* Ba2LaAu (P4/mmm): r²SCAN+SOC volume 41 Å³ per atom
* YRu2Sb2 (I4/mmm): MS-PBEl density of states within about 0.2 eV of the Fermi level 0.401 states/eV per atom
* CaSnO3 (R3c): LDA lowest optical phonon at the zone centre (negative if imaginary) 186.7 cm⁻¹
* Zn3In2Se6 (R3): N12 (remark: doubtful: it includes the strain energy of another functional's geometry) formation energy -0.6 eV per atom